Ir3NiB3 [R-3, No. 148], Se substitutional on B, x_Se = 16.7% by HSE06 → density of states within about 0.4 eV of the Fermi level 0.241 states/eV per atom
La3RuTe [C2/m, No. 12] by PBEsol → density of states within about 0.4 eV of the Fermi level 0.721 states/eV per atom
Ca2N [R-3m, No. 166], P substitutional on N, 1-in-16 replacement by HSE12 → density of states within about 0.4 eV of the Fermi level 0.211 states/eV per atom
Sr2Ag [C2/m, No. 12], K substitutional on Sr (3-fold site), 1-in-24 replacement by r²SCAN+SOC → density of states within about 0.4 eV of the Fermi level 0.773 states/eV per atom
VIr3 [Pm-3m, No. 221], Au substitutional on Ir, 1-in-24 replacement by r²SCAN+D3(BJ)-ATM+SOC → density of states within about 0.4 eV of the Fermi level 0.677 states/eV per atom
Mg3Ir2ZnSi2 [P3m1], Mn substituting for Mg (next to 4 Ir, 4 Mg and 3 Si), 1 in 12 by optB88-vdW → density of states within about 0.4 eV of the Fermi level 0.280 states/eV per atom, spin polarisation near the Fermi level 6.45 %, net spin moment of the cell 4.064 μB, largest spin moment on one atom 3.917 μB
TaNb2WS8 [P-6m2, No. 187], Se substitutional on S (site 3 of 4), 1-in-32 replacement by optB88-vdW (remark: doubtful: the cells may differ in a second way, such as a distortion that only some of them made, so their differences needn't come from the stated change) → density of states within about 0.4 eV of the Fermi level 0.510 states/eV per atom
ordered Sn0.4Ge0.6 [Cm, No. 8] by r²SCAN → density of states within about 0.4 eV of the Fermi level 0.066 states/eV per atom
Hf2Nb4CN5 [P3m1], neutral Hf vacancy (next to 3 C and 3 N), 48-atom cell by SCAN+rVV10 → density of states within about 0.4 eV of the Fermi level 0.288 states/eV per atom
LuPtAs [P63/mmc], Al substituting for Pt, 1 in 12 by r²SCAN+rVV10 → density of states within about 0.4 eV of the Fermi level 0.244 states/eV per atom
Pt4GaSi [P4/mmm] by PBEsol → density of states within about 0.4 eV of the Fermi level 0.196 states/eV per atom
La3ScO [R-3m, No. 166], S substitutional on O, 1-in-7 replacement by PBEsol → density of states within about 0.4 eV of the Fermi level 1.058 states/eV per atom
2Ha-TaSe2, Pb substitutional on Ta, x_Pb = 25% by vdW-DF3-opt2 → density of states within about 0.4 eV of the Fermi level 0.712 states/eV per atom
Pb2TaRuO6 [R-3], Bi substituting for Pb, 1 in 6 by r²SCAN+rVV10 → density of states within about 0.4 eV of the Fermi level 0.293 states/eV per atom, spin polarisation near the Fermi level -74.41 %, net spin moment of the cell 2 μB, largest spin moment on one atom 0.536 μB
Hf2NbMn3 [P4/mmm, No. 123] by BEEF-vdW → density of states within about 0.4 eV of the Fermi level 1.053 states/eV per atom, spin polarisation near the Fermi level -37.33 %, largest spin moment on one atom 0.755 μB
4H-NbSe2, Sb substitutional on Se (site 4 of 4), 1-in-24 replacement by GFN1-xTB (tight binding) → density of states within about 0.4 eV of the Fermi level 1.105 states/eV per atom
RhPd2Cu5 [Fmmm, No. 69], Ru substitutional on Rh, 1-in-4 replacement by r²SCAN → density of states within about 0.4 eV of the Fermi level 0.757 states/eV per atom, spin polarisation near the Fermi level -19.97 %, net spin moment of the cell 3.703 μB, largest spin moment on one atom 1.583 μB
CaYPd5Ge2 [P4/mmm, No. 123], neutral Y antisite on the Ca site, 36 atoms/cell by r²SCAN → density of states within about 0.4 eV of the Fermi level 0.436 states/eV per atom
MgScIrNi [F-43m, No. 216], Pt substitutional on Ir, 1-in-8 replacement by HSE06 → density of states within about 0.4 eV of the Fermi level 0.349 states/eV per atom
Mg14ZnSi [P-6m2], neutral Mg vacancy (next to 10 Mg and 2 Si), 32-atom cell by HSE06 → density of states within about 0.4 eV of the Fermi level 0.353 states/eV per atom
NbMo6 [R-3, No. 148] by r²SCAN+SOC → density of states within about 0.4 eV of the Fermi level 0.524 states/eV per atom
L12 Ni3Ge, Pt substitutional on Ge, 1-in-8 replacement by PBEsol → density of states within about 0.4 eV of the Fermi level 0.982 states/eV per atom
Rb2PdAgF6 [I4/mmm, No. 139] by LDA → density of states within about 0.4 eV of the Fermi level 0.294 states/eV per atom
FeAl5 [P21/m] by PBEsol → density of states within about 0.4 eV of the Fermi level 0.381 states/eV per atom
δ-AuSn [P63/mmc] by SCAN → density of states within about 0.4 eV of the Fermi level 0.316 states/eV per atom
Ta2Ir2Au [P4/mbm, No. 127] by HSE12s+SOC → density of states within about 0.4 eV of the Fermi level 0.428 states/eV per atom
HfTe3 [P21/m], V substituting for Hf, 1 in 8 by r²SCAN+rVV10 → density of states within about 0.4 eV of the Fermi level 0.288 states/eV per atom, spin polarisation near the Fermi level 3.72 %, largest spin moment on one atom 1.805 μB
beta-Nb2C, Rh substitutional on Nb, 1-in-18 replacement by HSE06 → density of states within about 0.4 eV of the Fermi level 0.317 states/eV per atom
Ti4Ir3 [P63/m] by PBEsol → density of states within about 0.4 eV of the Fermi level 0.688 states/eV per atom
Pd6Se7Cl [Pm, No. 6], large pair separation by LDA → density of states within about 0.4 eV of the Fermi level 0.565 states/eV per atom
La4SbN2 [P21/m], neutral La vacancy (16-fold site), 28-atom cell by HISS → density of states within about 0.4 eV of the Fermi level 0.439 states/eV per atom
Ba2Au3SnSb4 [C222], Ca substituting for Ba, 1 in 6 by SOGGA11 → density of states within about 0.4 eV of the Fermi level 0.324 states/eV per atom